{"formula": "PtAuZn2", "sg": "Pmm2", "xc": "r2SCAN", "mean Bader charge (Pt) [e]": -0.75, "mean Bader charge (Au) [e]": -0.53, "mean Bader charge (Zn) [e]": 0.64}
{"formula": "Sr6PtAu3", "sg": "P21/c, #14", "xc": "r2SCAN", "states at Fermi level with spin-orbit coupling [per eV per atom]": 0.53}
{"formula": "HfRh4Zn3", "sg": "P4/mmm", "xc": "r2SCAN", "plasma frequency [eV]": 4.53, "rms Fermi velocity [×10⁵ m/s]": 5.88, "resistivity times mean free path [×10⁻¹⁶ Ω m²]": 14.5, "lowest plasma frequency [eV]": 4.28, "highest plasma frequency [eV]": 4.65, "resistivity times mean free path along best axis [×10⁻¹⁶ Ω m²]": 13.7}
{"formula": "NaTl2In3Cl6", "sg": "C2/m", "xc": "r²SCAN+rVV10", "electron density of states mass [m_e]": 0.52, "effective density of conduction states at 300 K [per cm³]": 9.3e+18, "distance to the next conduction band [eV]": 0.90, "hole mass [m_e]": 0.62, "hole density of states mass [m_e]": 1.1, "effective density of valence states at 300 K [per cm³]": 2.7e+19}
{"formula": "Mn4RhS8", "sg": "C2/m, #12", "xc": "r2SCAN", "nearest neighbours (Mn–S) [Å]": 2.28, "nearest neighbours (Rh–S) [Å]": 2.39}
{"formula": "C4H10N10O8P2Zn3", "sg": "C2/c, #15", "xc": "r²SCAN+rVV10", "nearest neighbours (N–H) [Å]": 1.01, "nearest neighbours (C–N) [Å]": 1.32, "nearest neighbours (P–O) [Å]": 1.53, "nearest neighbours (Zn–O) [Å]": 1.90, "nearest neighbours (Zn–N) [Å]": 1.96}
{"formula": "SrCoTeO5", "sg": "C2/c, #15", "xc": "r²SCAN+U", "electron mass (at 9° from [10−1]) [m_e]": 0.47, "electron mass (along b) [m_e]": 0.50, "electron mass (at 3° from [101]) [m_e]": 0.52}
{"formula": "Na10SrSn12", "sg": "I-43m, #217", "xc": "r2SCAN", "energy above hull [meV/atom]": 0.0, "cohesive energy [eV/atom]": 2.58, "density [g/cm³]": 4.05, "formation energy with spin-orbit coupling [eV/atom]": -0.329}